Compound, System, Method, Remark, "Energy of the transition state less that on the clean surface, both relative to the gas [eV]"
reaction N2H4* → 2 NH2* on Ru(10-15) precovered with 1.2 chd per nm², "1.69 nm² cell, chd: 1,3-cyclohexadiene", r²SCAN+rVV10//rev-vdW-DF2, the same calculation in rev-vdW-DF2 missed its lab check on clean surfaces' barriers; the clean surface's cell may differ in width, 0.39